First-principles data

Li3RhAl2 in P4/mmm by DFT (r2SCAN) -> energy of formation -0.41 eV/atom
SrMoO2N in Pmma by DFT (r2SCAN) -> energy of formation -2.14 eV/atom
NaSrCu2P2 in P-3m1 by DFT (r2SCAN) -> energy of formation -0.67 eV/atom
chalcopyrite MgSiP2 by DFT (r2SCAN) -> energy of formation -0.53 eV/atom
SrIBr in Pnma by r2SCAN+rVV10 -> energy of formation -2.21 eV/atom
Cs2AgGaF6 in P-3m1 by r2SCAN+rVV10 -> energy of formation -2.74 eV/atom
HfOsBe2 in Amm2 by DFT (r2SCAN) -> energy of formation -0.42 eV/atom
Sr2PbO3 in Imm2 by r2SCAN+rVV10 -> energy of formation -2.43 eV/atom